Calculations on InSY2 (R-3m, rhombohedral) with r2SCAN+rVV10 yield an interband ε2 (0.5 eV) of 20, an interband ε2 (0.75 eV) of 19, an interband ε2 (1 eV) of 25, an interband ε2 (1.25 eV) of 22, an interband ε2 (1.5 eV) of 22 and an interband ε2 (2 eV) of 19.
With r²SCAN, we obtain for Mg2Au (P-62m) an interband ε2 (3 eV) of 5.4 and an interband ε2 (5 eV) of 2.0.
With r²SCAN, we obtain for Pd3Se2 (Cmcm, orthorhombic) an interband ε2 (0.5 eV) of 69, an interband ε2 (0.75 eV) of 52, an interband ε2 (1 eV) of 41, an interband ε2 (1.25 eV) of 33, an interband ε2 (1.5 eV) of 25 and an interband ε2 (2 eV) of 11.
Calculations on C15 CaNi2 (Fd-3m, cubic) with r²SCAN yield an interband ε2 (3 eV) of 10 and an interband ε2 (5 eV) of 6.4.
With r²SCAN, we obtain for PtSr2Zn7 (P-4m2, tetragonal) an interband ε2 (3 eV) of 6.2 and an interband ε2 (5 eV) of 4.4.
With r2SCAN+U, we obtain for rhombohedral LaNiO3 an interband ε2 (3 eV) of 2.8 and an interband ε2 (5 eV) of 1.2.
Calculations on Sc5RhAg4 (P4/mmm) with r²SCAN yield an interband ε2 (3 eV) of 7.9 and an interband ε2 (5 eV) of 6.5.
With r²SCAN, we obtain for AuO2Zr2 (I4/mmm, tetragonal) an interband ε2 (0.5 eV) of 20, an interband ε2 (0.75 eV) of 17, an interband ε2 (1 eV) of 20, an interband ε2 (1.25 eV) of 24, an interband ε2 (1.5 eV) of 12 and an interband ε2 (2 eV) of 5.2.
Calculations on RhIrIn2 (Pmmm) with r²SCAN yield an interband ε2 (0.5 eV) of 29, an interband ε2 (0.75 eV) of 18, an interband ε2 (1 eV) of 17, an interband ε2 (1.25 eV) of 16, an interband ε2 (1.5 eV) of 16 and an interband ε2 (2 eV) of 14.
With r²SCAN, we obtain for FeIrZr2 (Fm-3m, cubic) an interband ε2 (0.5 eV) of 52, an interband ε2 (0.75 eV) of 53, an interband ε2 (1 eV) of 32, an interband ε2 (1.25 eV) of 31, an interband ε2 (1.5 eV) of 28 and an interband ε2 (2 eV) of 18.
Calculations on Fe2GeMn (F-43m, cubic) with r²SCAN yield an interband ε2 (3 eV) of 13 and an interband ε2 (5 eV) of 7.4.
Calculations on MnV3 (Pm-3n, cubic) with r²SCAN yield an interband ε2 (3 eV) of 18 and an interband ε2 (5 eV) of 8.6.
With r²SCAN, we obtain for SrNb3S6 (P63/mcm) an interband ε2 (0.5 eV) of 0.24, an interband ε2 (0.75 eV) of 0.00, an interband ε2 (1 eV) of 0.00, an interband ε2 (1.25 eV) of 0.00, an interband ε2 (1.5 eV) of 0.03 and an interband ε2 (2 eV) of 3.2.
With r²SCAN, we obtain for Ge3MgRh4Sr2 (P-4m2, tetragonal) an interband ε2 (0.5 eV) of 51, an interband ε2 (0.75 eV) of 46, an interband ε2 (1 eV) of 35, an interband ε2 (1.25 eV) of 26, an interband ε2 (1.5 eV) of 20 and an interband ε2 (2 eV) of 17.
Calculations on Cu3S2Se2Si (C2, monoclinic) with r²SCAN yield an interband ε2 (0.5 eV) of 19, an interband ε2 (0.75 eV) of 7.2, an interband ε2 (1 eV) of 3.5, an interband ε2 (1.25 eV) of 1.4, an interband ε2 (1.5 eV) of 1.1 and an interband ε2 (2 eV) of 0.42.
With r²SCAN, we obtain for Mg3Rh4Zr (R-3m, rhombohedral) an interband ε2 (3 eV) of 12 and an interband ε2 (5 eV) of 8.1.
Calculations on As5GeLa6 (C2/m, monoclinic) with r2SCAN+rVV10 yield an interband ε2 (3 eV) of 8.1 and an interband ε2 (5 eV) of 7.6.
Calculations on La3Ni2In3 (C2/m) with r²SCAN yield an interband ε2 (0.5 eV) of 86, an interband ε2 (0.75 eV) of 41, an interband ε2 (1 eV) of 28, an interband ε2 (1.25 eV) of 26, an interband ε2 (1.5 eV) of 25 and an interband ε2 (2 eV) of 20.
With r²SCAN, we obtain for Pt4Sr2YZn3 (P-4m2, tetragonal) an interband ε2 (3 eV) of 9.2 and an interband ε2 (5 eV) of 5.9.
With r²SCAN, we obtain for Ca2Y3S6 (C2/m) an interband ε2 (0.5 eV) of 0.64, an interband ε2 (0.75 eV) of 0.18, an interband ε2 (1 eV) of 0.06, an interband ε2 (1.25 eV) of 0.03, an interband ε2 (1.5 eV) of 0.07 and an interband ε2 (2 eV) of 0.17.
Calculations on CaGe4Pd4Sc2 (Immm, orthorhombic) with r²SCAN yield an interband ε2 (3 eV) of 14 and an interband ε2 (5 eV) of 7.2.
Calculations on Al2Ni2Y (I4/mmm, tetragonal) with r²SCAN yield an interband ε2 (0.5 eV) of 59, an interband ε2 (0.75 eV) of 46, an interband ε2 (1 eV) of 33, an interband ε2 (1.25 eV) of 19, an interband ε2 (1.5 eV) of 13 and an interband ε2 (2 eV) of 14.
With r2SCAN+rVV10, we obtain for Bi2SbSe3 (P-3m1, trigonal) an interband ε2 (0.5 eV) of 9.4, an interband ε2 (0.75 eV) of 7.1, an interband ε2 (1 eV) of 9.0, an interband ε2 (1.25 eV) of 8.8, an interband ε2 (1.5 eV) of 9.9 and an interband ε2 (2 eV) of 14.
Calculations on Cu2Ga9Mg3 (Immm, orthorhombic) with r²SCAN yield an interband ε2 (3 eV) of 18 and an interband ε2 (5 eV) of 4.3.